{"compound": "KCrOCl4", "space_group": "I4", "method": "r2SCAN+U", "net magnetic moment μ [μB per atom]": 0.1}